Simulation summary

With ωB97M-V//ωB97X-D3(BJ), we obtain for the gas-phase dissociative electron attachment e⁻ + WF5(NEtMe) → WF5⁻ + NEtMe (remark: not checked against measurements) a minimum energy thermochemically required for the reaction at 0 K of 0.60 eV.

With CCSD(T)//ωB97X-D3(BJ), we obtain for the gas-phase DI channel e⁻ + PtOF → 2e⁻ + PtF⁺ + O (remark: not checked against measurements; a ground state's spin is unsure) a minimum energy thermochemically required for the reaction at 0 K of 14.25 eV.